Calculated properties

| Crystal | Case | Method | Remark | Result |
|---|---|---|---|---|
| bare TiN(100) | reaction [C4H10O3P]* + Mo(cht)(CO)3 → [C4H10O3P]Mo(cht)(CO)2* + CO (Mo(cht)(CO)3 = tricarbonyl(cycloheptatriene)molybdenum) at a full inhibitor layer of butylphosphonic acid (bound by BuPO3H2 → PC4H10O3* + ½ H2; 5.6 per nm²), 1.78 nm² cell, gas at 10 Pa | transition-state theory on r2SCAN+rVV10 | not checked against measurements; a structure isn't fully relaxed; from a constrained structure, not a true saddle; with estimated vibrations | log10 of the attempt frequency for reaction from the adsorbed state in s⁻¹ at 250 °C 10.8; log k (base 10, k in s⁻¹) for the surface reaction from the adsorbed state at 250 °C -79.7 |
| a-SiO₂ with a surface OH coverage of 4.1 per nm² | reaction O-[C4H12NSi]* + Ti(NMe2)4 → O-Ti(NMe2)3* + [C4H12NSi]NMe2 (Ti(NMe2)4 = tetrakis(dimethylamido)titanium) at a full inhibitor layer of bis(dimethylamino)dimethylsilane (bound by SiMe2(NMe2)2 + H* → SiC4H12N* + C2H7N; 2.1 per nm²), less one molecule per cell,, lateral cell area 1.45 nm², under 10 Pa of gas | transition-state theory on r2SCAN+rVV10 | not checked against measurements; a higher saddle may lie on the way; an unconfirmed saddle; one patch of a glass that a learned potential made; the reference layer relaxed to a lower form; the slab has a lower form; with estimated vibrations | log10 of the attempt frequency for reaction from the adsorbed state in s⁻¹ at 250 °C 11.8; log k (base 10, k in s⁻¹) for the surface reaction from the adsorbed state at 250 °C -2.1 |
| bare W(110) surface | reaction [S]* + HfCl4 → Cl* + [S]HfCl3* at a full inhibitor layer of butanethiol (bound by BuSH → C4H9* + S* + ½ H2; 2.7 per nm²), lateral cell area 1.48 nm², under 10 Pa of gas | transition-state theory on r2SCAN+rVV10 | not checked against measurements; an unconfirmed saddle; the top may be a constrained point on the way into the layer; with estimated vibrations | log10 of the attempt frequency for reaction from the adsorbed state in s⁻¹ at 250 °C 11.8; log k (base 10, k in s⁻¹) for the surface reaction from the adsorbed state at 250 °C 8.2 |
| bare Ru(0001) | reaction [C4H9S]* + Ru(tmm)(CO)3 → [C4H9S]Ru(tmm)(CO)2* + CO (Ru(tmm)(CO)3 = tricarbonyl(trimethylenemethane)ruthenium) at a full inhibitor layer of butanethiol (bound by BuSH → C4H9S* + ½ H2; 5.7 per nm²), 1.57 nm² cell, gas at 10 Pa | transition-state theory on r2SCAN+rVV10 | not checked against measurements; from a constrained structure, not a true saddle; with estimated vibrations | log10 of the attempt frequency for reaction from the adsorbed state in s⁻¹ at 250 °C 12.5; log k (base 10, k in s⁻¹) for the surface reaction from the adsorbed state at 250 °C -48.8 |
| bare Cu(111) surface | reaction [C4H9S]* + Ru(EtCp)2 → EtCp* + [C4H9S]Ru(EtCp) (Ru(EtCp)2 = bis(ethylcyclopentadienyl)ruthenium) at a full inhibitor layer of butanethiol (bound by BuSH → C4H9S* + ½ H2; 6.1 per nm²), lateral cell area 1.48 nm², under 10 Pa of gas | transition-state theory on r2SCAN+rVV10 | not checked against measurements; a surface atom is drawn up, over an unknown barrier; an inhibitor lifts off the surface, over an unknown barrier; from a constrained structure, not a true saddle; includes a rearrangement of the surface; the top may be a constrained point on the way into the layer; with estimated vibrations | log10 of the attempt frequency for reaction from the adsorbed state in s⁻¹ at 250 °C 13.9; log k (base 10, k in s⁻¹) for the surface reaction from the adsorbed state at 250 °C -28.8 |
| amorphous Si₃N₄ surface with 4.3 NH₂ nm⁻² and 4.3 NH nm⁻² | reaction [C5H7O2]* + Ru(EtCp)(dmpd) → dmpd* + [C5H7O2]Ru(EtCp) (Ru(EtCp)(dmpd) = (2,4-dimethylpentadienyl)(ethylcyclopentadienyl)ruthenium) at a full inhibitor layer of acetylacetone (enol) (bound by Hacac + NH2* → C5H7O2* + NH3; 3.4 per nm²), lateral cell area 1.16 nm², under 10 Pa of gas | transition-state theory on r2SCAN+rVV10 | not checked against measurements; a structure isn't fully relaxed; from a constrained structure, not a true saddle; its edge-sharing tetrahedra may be unusually reactive; one patch of a glass that a learned potential made; the slab has a lower form; with estimated vibrations | log10 of the attempt frequency for reaction from the adsorbed state in s⁻¹ at 250 °C 14.3; log k (base 10, k in s⁻¹) for the surface reaction from the adsorbed state at 250 °C -65.0 |
| amorphous Al2O3 with 7.2 OH per nm² | reaction O-H* + MoO2Br2 → O-MoO2Br* + HBr at a full inhibitor layer of aniline (bound by aniline + OH* → C6H6N* + H2O; 4.5 per nm²), less one molecule per cell,, 1.11 nm² cell, gas at 10 Pa | transition-state theory on r2SCAN+rVV10 | not checked against measurements; from a constrained structure, not a true saddle; one patch of a glass that a learned potential made; the products lie above the transition state; the slab has a lower form; with estimated vibrations | log10 of the attempt frequency for reaction from the adsorbed state in s⁻¹ at 400 °C 13.3; log k (base 10, k in s⁻¹) for the surface reaction from the adsorbed state at 400 °C 4.2 |
| bare Mo(110) | reaction MoCl5 → MoCl4* + Cl* at a full inhibitor layer of 1,3-dimethylimidazol-2-ylidene (bound by IMe → C5H7N2* + ½ H2; 2.6 per nm²), less one molecule per cell,, 1.54 nm² cell, gas at 10 Pa | transition-state theory on r2SCAN+rVV10 | not checked against measurements; with estimated vibrations | log10 of the attempt frequency for reaction from the adsorbed state in s⁻¹ at 400 °C 13.2; log k (base 10, k in s⁻¹) for the surface reaction from the adsorbed state at 400 °C 12.5 |
| amorphous HfO2 with 6.7 OH per nm² | reaction C3H7Cl2Si* + H2O → C3H8Cl2OSi + H* at a full inhibitor layer of trichloro(propyl)silane (bound by Si(nPr)Cl3 + H* → SiC3H7Cl2* + HCl; 2.5 per nm²), 1.19 nm² cell, gas at 10 Pa | transition-state theory on r2SCAN+rVV10 | this method missed its lab check on layers' densities and losses; a higher saddle may lie on the way; a lower path may exist; one patch of a glass that a learned potential made; other bonds change too; with estimated vibrations | log10 of the attempt frequency for reaction from the adsorbed state in s⁻¹ at 250 °C 11.6; log k (base 10, k in s⁻¹) for the surface reaction from the adsorbed state at 250 °C -3.6 |